orthorhombic MgSiN2 (ion: Mg, by: vacancy, directions: 1) was studied in a search for hops corrected in HSE06 (with a learned potential, which alone relaxed some or all structures), where its HSE06 migration energy for vacancy-mediated Mg diffusion along the most favorable pathway equals 0.58 eV.